Calculations on CaBiSbTiO6 (space group R3) with MS1 yield a volume of 14.5 Å³/atom.

Calculations on Ge2Si3C2 (space group R3m) (under 2 GPa) with DFT-HSE06 yield a volume of 14.7 Å³/atom.

With DFT-r2SCAN, we obtain for L12 Al3Y (space group Pm-3m) a volume of 19.1 Å³/atom.

Calculations on Mg2Zr2Al (space group I4/mmm) with revTPSS yield a volume of 20.9 Å³/atom.

Calculations on AlScMnS2Se2 (space group P1) with DFT-r2SCAN yield a volume of 25.8 Å³/atom.

Calculations on In6N4PAs (space group P3m1) with DFT-r2SCAN yield a volume of 18.9 Å³/atom.

With PET-OMAD-S (machine-learned potential), we obtain for ordered Al0.25Ga0.75P0.5Sb0.5 (space group C2) a volume of 23.9 Å³/atom.

Calculations on CoTe5 (space group P2/m) (at 3 GPa) with DFT-PBEsol yield a volume of 25.9 Å³/atom.